compound	space group	case	method	remark	result
TaTi₅	P6̄2m, #189	hafnium substituting for tantalum, sublattice concentration 1/6	mBEEF	doubtful: it includes the strain energy of another functional's geometry	substitution energy -0.24 eV
Ga₆NiLa₂ (110)	Fm3̄m, #225	film 9.4 angstroms in thickness	DFT-r2SCAN	-	density of states within about 0.2 eV of the Fermi level 0.409 states/eV per atom
Pb₄S₂TeSe	-	two-dimensional crystal	DFT-PBEsol	-	energy of formation -0.36 eV/atom
Te₄O₉	R3̄, #148	aluminum substituting for tellurium (6-fold site), sublattice concentration 1/8	r2SCAN+rVV10	-	substitution energy -1.47 eV
Ru₃Sr₂O₈ (110)	C2/m, #12	film 16.2 angstroms in thickness	DFT-HSE06	-	net moment 0.36 μB/atom
Co3C2Se2O10	C2/m	neutral Co-on-Se antisite, 34-atom cell	DFT-r2SCAN	-	mean outward shift of the defect site's first shell of neighbours 0.183 Å; largest shift of a host atom 0.254 Å
In₃Al₂YTe₆	C2/m, #12	-	DFT-r2SCAN	-	volume 30.8 Å³/atom
A15 AlV₃	-	chromium substituting for aluminum, sublattice concentration 1/8	DFT-PBEsol	-	density of states within about 0.4 eV of the Fermi level 1.346 states/eV per atom; net spin moment of the cell 0.000 μB; largest spin moment on one atom 0.000 μB
Ba2Ca2SbBiS	I4mm	-	TASK	-	mean electron mass 0.31 m_e
Li2MgTiO4	I-4m2	(100) surface, 4.0 Å film	r2SCAN+D3(BJ)-ATM	-	computed band gap 4.03 eV
MoV	Fd3̄m, #227	neutral molybdenum vacancy, in the vanadium-rich limit, using a cell of 32 atoms	DFT-HSE06	doubtful: it includes the strain energy of another functional's geometry	defect formation energy 3.82 eV
TaBa₂As₃ (100)	Cmcm, #63	film 19.2 angstroms in thickness	DFT-r2SCAN	-	work function 2.01 eV
Ra2GeO4	I4/mmm	(100) surface, 10.1 Å film	DFT-HSE06	-	computed band gap 2.15 eV
WP2	C2/m	Sr substituting for W, 1 in 12	DFT-r2SCAN	-	lattice constant a 8.619 Å; lattice constant b 3.263 Å; lattice constant c 7.483 Å; mean distance from the doped site to its 11 nearest neighbours 2.935 Å; change in volume per atom 4.235 %
ZnZr₄O₂	P2₁/m, #11	neutral zinc self-interstitial, 28-site supercell, all Δμ = 0 relative to the elemental phases	PET-OMat-S (machine-learned potential)	-	defect formation energy 3.38 eV
Ti₃Sc (001)	Pmmn, #59	film 5.2 angstroms in thickness	HISS	-	work function 3.18 eV